First-principles data

Rb3IO5 [Cmcm] by DFT-r2SCAN -> average QTAIM charge of Rb 0.87 e, average QTAIM charge of I 3.42 e, average QTAIM charge of O -1.21 e